Calculated properties

crystal	symmetry	case	theory	ΔEQ(Au) [mm/s]	Au-site Vzz [×10²¹ V/m²]	ηQ(Au)
Sr8AuBi5	I-4	Mössbauer signal from 197Au nuclei	r2SCAN+rVV10	-0.41	-3.82	0.00
Sr2Pt4AuGe3	P-4m2	Mössbauer signal from 197Au nuclei	r2SCAN	0.55	5.21	0.00